Calculations on V on Li's site in Li7NbO6 (R3) (site 9b at 0.01 0.39 0.46) with r2SCAN with HSE06 band edges (remark: The perfect crystal gains by a distortion that a defect or a carrier set off in another calculation, so it is probably unstable at 0 K, and these numbers are for the undistorted form) yield a transition level ε(+1/+2) measured down from the CBM of 1.65 eV.
With DD-RSH-CAM, we obtain for Ti on Sr's site in Ruddlesden-Popper Sr2TiO4 (I4/mmm) (remark: further charges may be stable) a transition level ε(+1/+2) measured down from the CBM of 0.74 eV.
Calculations on vanadium at the indium position in In2MoO6 (No. 136) with r2SCAN with HSE06 band edges (remark: further charges may be stable; Its formation energy is below zero at every Fermi level, so either the crystal takes up this defect in bulk, or a competing phase that would limit it isn't listed) yield a transition level ε(+1/+2) measured down from the CBM of 0.16 eV.
Calculations on the Va_{O} defect in R-Nb2O5 (No. 12) (site 4i at 0.15 0 0.51) with r2SCAN with HSE06 band edges (remark: further charges may be stable) yield a transition level ε(+1/+2) measured down from the CBM of 0.32 eV.
Calculations on Ti on Al's site in Ba2Al2O5 (Imma) (site 4a at 0 0 0) with r2SCAN with HSE06 band edges (remark: The perfect crystal gains by a distortion that a defect or a carrier set off in another calculation, so it is probably unstable at 0 K, and these numbers are for the undistorted form; Its formation energy is below zero at every Fermi level, so either the crystal takes up this defect in bulk, or a competing phase that would limit it isn't listed) yield a transition level ε(-1/0) measured down from the CBM of 0.02 eV.
Calculations on the La_{Ba} defect in rhombohedral Ba2BiSbO6 with r2SCAN with HSE06 band edges yield a transition level ε(-1/+1) measured down from the CBM of 0.31 eV.
Calculations on the O_{P} defect in Ba3(BO3)P (No. 194) with r2SCAN with HSE06 band edges yield a transition level ε(-1/0) measured down from the CBM of 0.31 eV.
With r2SCAN with HSE06 band edges, we obtain for the Va_{O} defect in LiNbO2 (No. 194) a transition level ε(-1/0) measured down from the CBM of 0.62 eV and a transition level ε(-2/-1) measured down from the CBM of 0.13 eV.
With HSE06 hybrid DFT, we obtain for the Cl_{O} defect in La2TiO5 (No. 62) (site 4c at 0.26 0.25 0.38) a transition level ε(-1/0) measured down from the CBM of 0.90 eV.
With r2SCAN with HSE06 band edges, we obtain for the Cd_{Ag} defect in AgMnO4 (No. 14) (remark: further charges may be stable) a transition level ε(0/+1) measured down from the CBM of 0.18 eV.
Calculations on the P_{i} defect in black P with HSE06 hybrid DFT (remark: further charges may be stable) yield a transition level ε(-1/0) measured down from the CBM of 0.51 eV.
With r2SCAN with HSE06 band edges, we obtain for interstitial Ti in rhombohedral BaTiO3 (R3m) (remark: further charges may be stable) a transition level ε(+3/+4) measured down from the CBM of 1.54 eV.
Calculations on the N_{i} defect in Zn2TaN3 (No. 36) with r2SCAN with HSE06 band edges yield a transition level ε(-3/-1) measured down from the CBM of 0.18 eV.
With r2SCAN with HSE06 band edges, we obtain for the Zr_{Y} defect in xenotime YPO4 a transition level ε(-1/0) measured down from the CBM of 0.66 eV.
Calculations on the N_{i} defect in baddeleyite-type TaON with r2SCAN with HSE06 band edges (remark: further charges may be stable) yield a transition level ε(-3/-1) measured down from the CBM of 0.24 eV.
With r2SCAN with HSE06 band edges, we obtain for the Ge_{i} defect in GeTa2O6 (No. 9) (remark: further charges may be stable) a transition level ε(0/+2) measured down from the CBM of 0.26 eV.